Computed values

Formula; Space group; Theory; Energy of formation [eV per atom]
LiSc2CoC4; No. 71; DFT (r2SCAN); -0.27